Simulation summary

compound; symmetry; case; theory; remark; ³⁵Cl isotropic hyperfine coupling constant [MHz]; anisotropic ³⁵Cl hyperfine parameter b (A∥ = a + 2b) [MHz]
4H-SiC; P63mc; Al on Si's site next to Cl on C's site, 4H polytype, charge +1, spin 1/2, on the hexagonal site of C and the hexagonal site of Si, about Cs symmetry, nucleus: Cl with 3 Si at 2.24 to 2.48 Å and 1 Al at 2.30 Å, part of the defect, 2.48 Å from the atom with the most spin; r2SCAN on HSE06 geometries; "the isotropic part lacks core polarization; in a test radical the isotropic part was over 25% off the all-electron value"; 65.4; 1.84